Calculated properties

Sc-Mg-Au compound ScMg3Au2 (space group Pmc2_1), (010) surface by r2SCAN (remark: on (010), O next to Mg, H to Au and Mg) → r2SCAN activation energy for dissociation of adsorbed H2O 0.18 eV, transition-state (TS) energy for H2O splitting at the r2SCAN level -0.54 eV
Zr-Mn-Ir compound ZrMnIr (space group Imma), (001) surface by r2SCAN (remark: on the Zr side of (001), O next to Zr, H to Ir and Zr) → r2SCAN activation energy for dissociation of adsorbed H2O 0.20 eV, transition-state (TS) energy for H2O splitting at the r2SCAN level -0.94 eV, EFS(H2O dissociation, adjacent fragments, r²SCAN) -2.32 eV
ZrGeSb (space group P4/nmm), (101) surface by r2SCAN (remark: on (101), O next to Zr, H to Ge and Zr) → r2SCAN activation energy for dissociation of adsorbed H2O 0.41 eV, transition-state (TS) energy for H2O splitting at the r2SCAN level -0.765 eV, EFS(H2O dissociation, adjacent fragments, r²SCAN) -1.81 eV
Ni-Au-In compound NiAuIn (space group Imma), (011) surface by r2SCAN (remark: on (011), O next to In, H to Ni) → r2SCAN activation energy for dissociation of adsorbed H2O 0.92 eV, r²SCAN barrier height Eb for dissociative chemisorption of gaseous H2O 0.45 eV, transition-state (TS) energy for H2O splitting at the r2SCAN level 0.454 eV
Nb-W compound NbW7 (space group P4/mmm), (100) surface by r2SCAN (remark: on the NbW3 side of (100), O next to Nb and W, H to W) → r2SCAN activation energy for dissociation of adsorbed H2O 0.48 eV, transition-state (TS) energy for H2O splitting at the r2SCAN level -0.37 eV
hafnium titanium nitride Hf2Ti2N3 (space group C2/m), (31-1) surface by r2SCAN (remark: on (31−1), next to Hf) → r2SCAN activation energy for dissociation of adsorbed H2O 0.25 eV, transition-state (TS) energy for H2O splitting at the r2SCAN level -0.565 eV
Tb-Cd compound Tb2Cd7 (space group P-3m1), (11-20) surface by r2SCAN (remark: on (11−20), O next to Tb, H to Cd and Tb) → r2SCAN activation energy for dissociation of adsorbed H2O 0.66 eV, transition-state (TS) energy for H2O splitting at the r2SCAN level -0.41 eV
thulium copper germanide TmCu4Ge2 (space group P4_2/mnm), (211) surface by r2SCAN (remark: on (211), O next to Tm, H to Ge and Tm) → r2SCAN activation energy for dissociation of adsorbed H2O 0.63 eV, transition-state (TS) energy for H2O splitting at the r2SCAN level -0.524 eV
Fe-Ir compound Fe2Ir3 (space group R-3m), (0001) surface by r2SCAN (remark: on (0001), next to Ir) → r2SCAN activation energy for dissociation of adsorbed H2O 0.99 eV, r²SCAN barrier height Eb for dissociative chemisorption of gaseous H2O 0.73 eV, EFS(H2O dissociation, adjacent fragments, r²SCAN) 0.31 eV, transition-state (TS) energy for H2O splitting at the r2SCAN level 0.726 eV
zirconium manganese germanide ZrMnGe (space group Pnma), (210) surface by r2SCAN (remark: on (210), next to Zr) → r2SCAN activation energy for dissociation of adsorbed H2O 0.76 eV, transition-state (TS) energy for H2O splitting at the r2SCAN level -0.233 eV
manganese boride Mn2B3 (space group Cmcm), (131) surface by r2SCAN (remark: on (131), O next to Mn, H to B and Mn) → r2SCAN activation energy for dissociation of adsorbed H2O 0.83 eV, r²SCAN barrier height Eb for dissociative chemisorption of gaseous H2O 0.13 eV, EFS(H2O dissociation, adjacent fragments, r²SCAN) -0.44 eV, transition-state (TS) energy for H2O splitting at the r2SCAN level 0.133 eV
Ta-W-Mo compound Ta4W2Mo3 (space group I4/mmm), (110) surface by r2SCAN (remark: on (110), O next to Mo and Ta, H to Mo and W) → r2SCAN activation energy for dissociation of adsorbed H2O 0.35 eV, transition-state (TS) energy for H2O splitting at the r2SCAN level -0.373 eV
(101)-oriented Sc3AsS surface (space group Pnma) by r2SCAN (remark: on (101), O nearest to Sc, H to As) → r2SCAN activation energy for dissociation of adsorbed H2O 0.15 eV, transition-state (TS) energy for H2O splitting at the r2SCAN level -0.936 eV
Np-Ru-Ga compound NpRuGa2 (space group Cmcm), (112) surface by r2SCAN (remark: on (112), O next to Np, H to Np and Ru) → r2SCAN activation energy for dissociation of adsorbed H2O 0.58 eV, transition-state (TS) energy for H2O splitting at the r2SCAN level -0.325 eV
(102)-oriented stannite-type Cu2HgSnSe4 surface by r2SCAN (remark: on (102), O next to Sn, H to Se) → r2SCAN activation energy for dissociation of adsorbed H2O 0.77 eV, transition-state (TS) energy for H2O splitting at the r2SCAN level -0.016 eV, EFS(H2O dissociation, adjacent fragments, r²SCAN) -0.15 eV
(10-11)-oriented AlB2-type ZrB2 surface (space group P6/mmm) by r2SCAN (remark: on (10−11), O next to Zr, H to B and Zr) → r2SCAN activation energy for dissociation of adsorbed H2O 0.36 eV, EFS(H2O dissociation, adjacent fragments, r²SCAN) -1.92 eV, transition-state (TS) energy for H2O splitting at the r2SCAN level -0.487 eV